DFT results

Q: What does r2SCAN+rVV10 shifted to the HSE06 gap give for C8H11Cl2O2PPd (P-1)?
A: The photon energy hν at the 1 per micron onset of direct absorption is 3.91 eV, the computed absorption onset energy minus bandgap is 0.07 eV, the photon energy hν at the 10 per micron onset of direct absorption is 4.16 eV, the optical absorption coefficient for vertical transitions at a wavelength of 589 nm is 0.00 per μm and the η_max of an ideal 0.5 μm thick solar cell (direct transitions only) is 0.1 %.

Task: estimate the r2SCAN+U result for BaLaNbNiO6 (P1).
Answer: atomic volume 13.0 Å³ per atom

Task: estimate the r2SCAN result for NiP2Y (I-4m2).
Answer: elastic constant C11 224 GPa, elastic constant C12 85.1 GPa, elastic constant C13 77.5 GPa, elastic constant C33 223 GPa, elastic constant C44 102 GPa and elastic constant C66 86.8 GPa

Q: What does r2SCAN give for Ca3C3Se (P1)?
A: The K/μ is 2.44, the longitudinal speed of sound is 5.36 km/s, the sound velocity vT (shear mode) is 2.76 km/s, the Debye velocity is 3.09 km/s, the Debye temperature is 350 K and the minimum lattice thermal conductivity κ_min is 0.88 W m⁻¹ K⁻¹.

Task: estimate the r2SCAN result for PRuSc2 (Amm2).
Answer: partial DOS of Sc 3d states at EF per eV and Sc atom 0.51, partial DOS of Ru 4d states at EF per eV and Ru atom 0.61 and partial DOS of P 3p states at EF per eV and P atom 0.22

Task: estimate the r2SCAN result for Li6NI2F (Pmmn).
Answer: first-neighbor distance r(Li–N) 1.89 angstrom, first-neighbor distance r(Li–F) 1.94 angstrom and first-neighbor distance r(Li–I) 2.82 angstrom

Task: estimate the r2SCAN result for Al4BaEuO8 (P-31m).
Answer: first-neighbor distance r(Al–O) 1.75 angstrom, first-neighbor distance r(Eu–O) 2.54 angstrom and first-neighbor distance r(Ba–O) 2.97 angstrom

Task: estimate the r2SCAN result for Ir3Ni (Imm2).
Answer: site-projected magnetic moment of Ni 1.02 μ_B

Q: What does r2SCAN+U give for CoF4Mg (I41md)?
A: The average Bader charge of Mg is 1.80 e, the average Bader charge of Co is 1.56 e and the average Bader charge of F is -0.84 e.

Q: What does r2SCAN give for AgBiPdPt (F-43m)?
A: The imaginary part of the interband dielectric function at 3 eV is 21 and the imaginary part of the interband dielectric function at 5 eV is 6.3.

Task: estimate the r2SCAN result for Ga5Ni (I4/mcm).
Answer: atomic volume 15.8 Å³ per atom

Task: estimate the r2SCAN+U+rVV10 result for BrFV (C2/m).
Answer: number of 3d electrons per vanadium atom in filled states 3.5, mean energy of the filled vanadium 3d states measured from the valence band edge -0.84 eV, number of 4p electrons per bromine atom in filled states 5.4, mean energy of the filled bromine 4p states measured from the valence band edge -3.50 eV, number of 2p electrons per fluorine atom in filled states 5.7 and mean energy of the filled fluorine 2p states measured from the valence band edge -6.08 eV

Task: estimate the r2SCAN result for EuF7Na3 (Cm).
Answer: CBM effective mass 14.00 mₑ

Task: estimate the r2SCAN result for AuIr2Y4 (R-3m).
Answer: width of the photon-energy range with hyperbolic dispersion 0.00 eV and average imaginary part of the interband relative permittivity (800–2500 nm) 24

Q: What does r2SCAN give for K2Mg(SO4)2·2H2O (P-1)?
A: The first-neighbor distance r(H–O) is 0.98 angstrom, the first-neighbor distance r(S–O) is 1.45 angstrom, the first-neighbor distance r(Mg–O) is 2.03 angstrom and the first-neighbor distance r(K–O) is 2.74 angstrom.

Q: What does HSE06 give for Ba2PtS6U (I4/m)?
A: The computed energy band gap is 1.84 eV.

Q: What does r2SCAN give for Pd3AuAl2 (P21/m)?
A: The elastic constant C44 is 67.5 GPa, the elastic constant C55 is 47.0 GPa, the elastic constant C66 is 76.7 GPa, the elastic constant C15 is -1.2 GPa, the elastic constant C25 is 4.0 GPa and the elastic constant C35 is -2.2 GPa.

Q: What does HSE06 give for TlNiInBr6 (P312)?
A: The computed energy band gap is 3.02 eV.

Task: estimate the r2SCAN result for Sc4Ni2C5 (Pmm2).
Answer: average imaginary part of the interband relative permittivity (800–2500 nm) 11

Q: What does r2SCAN+rVV10 give for I6K3Sb (P21/c)?
A: The EFG Vzz (Sb) is 2.10 ×10²¹ V/m², the (Vxx − Vyy)/Vzz at the Sb site is 0.18, the Sb NQCC (absolute value) is 27.5 MHz and the highest nuclear quadrupole resonance frequency of antimony is 8.21 MHz.

Q: What does r2SCAN+U give for CLiNiO7S (P21)?
A: The energy separation to the next valence band of the same spin is 0.03 eV.

Task: estimate the r2SCAN+rVV10 result for Cl6Cs2NaNp (I4/m).
Answer: site-projected magnetic moment of Np 3.67 μ_B

Q: What does HSE06 give for Na5WO6 (C2/m)?
A: The computed smallest valence-to-conduction band separation at the same k-point is 0.36 eV.

Task: estimate the r2SCAN+U result for Cl2F4K2Mn (I4/mmm).
Answer: ΔHf -2.49 eV per atom

Task: estimate the r2SCAN+rVV10 shifted to the HSE06 gap result for Cu3FrS2 (P-3m1).
Answer: long-wavelength index of refraction 2.19, electronic contribution to the dielectric constant 4.80, index of refraction n for 589 nm light 2.38, birefringence in the long-wavelength limit 0.247, 589 nm birefringence 0.409 and Vd 6.5

Q: What does r2SCAN give for In7Ir2La (I4/mmm) (remark: metallic, and in good metals electrons carry most of the heat)?
A: The K/μ is 2.19, the longitudinal speed of sound is 3.78 km/s, the sound velocity vT (shear mode) is 2.01 km/s, the Debye velocity is 2.25 km/s, the Debye temperature is 233 K and the minimum lattice thermal conductivity κ_min is 0.53 W m⁻¹ K⁻¹.

Q: What does r2SCAN+rVV10 give for C16H12N2O6Zn (P-1)?
A: The formation energy relative to the convex hull is 225 meV/atom, the E_coh is 5.20 eV per atom and the mass density is 1.74 g/cc.

Q: What does r2SCAN give for Pt12SnY3 (P4/mmm)?
A: The imaginary part of the interband dielectric function at 0.5 eV is 57, the imaginary part of the interband dielectric function at 0.75 eV is 35, the imaginary part of the interband dielectric function at 1 eV is 29, the imaginary part of the interband dielectric function at 1.25 eV is 23, the imaginary part of the interband dielectric function at 1.5 eV is 23 and the imaginary part of the interband dielectric function at 2 eV is 26.

Q: What does HSE06 give for NaS6UY2 (R3)?
A: The computed smallest valence-to-conduction band separation at the same k-point is 2.86 eV.

Task: estimate the r2SCAN+rVV10 result for BaBi2MgRb2 (Pmc21).
Answer: ΔHf -0.75 eV per atom

Task: estimate the r2SCAN result for GeKNO (Pca21).
Answer: number of 3p electrons per potassium atom in filled states 6.0, mean energy of the filled potassium 3p states measured from the valence band edge -12.17 eV, number of 4s electrons per germanium atom in filled states 0.7, mean energy of the filled germanium 4s states measured from the valence band edge -8.19 eV, number of 4p electrons per germanium atom in filled states 1.2 and mean energy of the filled germanium 4p states measured from the valence band edge -3.82 eV

Q: What does HSE06 give for Co6S8Sr (R-3)?
A: The computed energy band gap is 0.73 eV.